Calculated properties

| Compound | Symmetry | System | Theory | Average DOS within approximately ±0.4 eV of the Fermi level [states/eV per atom] |
|---|---|---|---|---|
| orthorhombic SrLaRh | Cmcm, No. 63 | - | r2SCAN+rVV10 | 0.701 |
| orthorhombic MgZnSi | Pmmn, No. 59 | m/n superlattice, m = 2, n = 2 | LDA (VWN) | 0.210 |